Q: What does rVV10 give for Sn₃Se₄ (R3̄m)?
A: The minimum optical phonon frequency ω_min at the Γ point (imaginary modes negative) is 17.51 cm-1.

Task: estimate the hybrid DFT (HSE06) result for the (11-20) surface of Pt3Ni (R-3m) (5.4 Å film).
Answer: calculated band-gap energy 0.00 eV